When lanthanum replacing aluminum in ordered Sc0.125Al0.875N (space group Cm, monoclinic) (atomically ordered alloy, substitution at the 2a Wyckoff site, 4 neighbouring N atoms, average site–N distance 1.91 Å) is calculated with DD-RSH-CAM, the distance from the La atom to its nearest neighbour, N (charge -1) is 2.29 Å and the displacement of the La atom from the lattice site (charge -1) is 0.14 Å.